* forsterite (dimagnesium silicate) (space group Pnma, No. 62), element: Si, hole: whole: r2SCAN energy of the first peak relative to the first inflection point 0.5 eV